Computed values

## LaAlO3 in non-crystalline form, reaction La-O + NH3 → La-NH2 + H-O of one molecule with one La-O bond, at one 2.33 Å bond picked as typical, with the attacked La bonded to 7 O, and the leaving O to 1 Al and 2 La at angles of 98° and 131° to the bond, with the molecule beside it, before it reacts
r²SCAN+rVV10 results
remark: a learned potential made the glass; other bonds change too
internuclear distance r between the attacked lanthanum and the leaving oxygen: 2.41 angstrom
La–N_mol distance at the attacked La: 2.79 angstrom
N(molecule)–H(transferred) distance: 1.02 angstrom
distance d(O–H) between the leaving and transferred atoms: 1.78 angstrom

## La2Si2O7 in non-crystalline form, reaction La-O + HF → La-F + H-O of one molecule with one La-O bond, at one 2.36 Å bond picked for a low transition state and for a low product, with the attacked La bonded to 7 O, and the leaving O to 3 La at angles of 109° and 110° to the bond, in the product
r²SCAN+rVV10 results
remark: a learned potential made the glass; other bonds change too; the molecule falls apart with no barrier; the attacked bond doesn't fully break
internuclear distance r between the attacked lanthanum and the leaving oxygen: 2.58 angstrom
La–F_mol distance at the attacked La: 2.39 angstrom
F(molecule)–H(transferred) distance: 2.89 angstrom
distance d(O–H) between the leaving and transferred atoms: 0.98 angstrom